First-principles data

We ran r²SCAN molecular dynamics on the recoil ejection of GeCl3 from the surface of bare buckled-dimer Ge(100)-p(2×2) + Cl (9.4 nm⁻²) (kick along the outward normal to the group GeCl3 as a whole, which has 1 Ge-Ge bond to the surface and whose Ge lies 1.39 Å below the highest atom, 1.28 nm² cell at 0 K) (remark: not checked against measurements; may be off, as the trajectory didn't conserve energy well) and found that its outward kinetic energy left to the GeCl3 once it has escaped (estimated after a recoil of 2.729 eV) is 0.07 eV.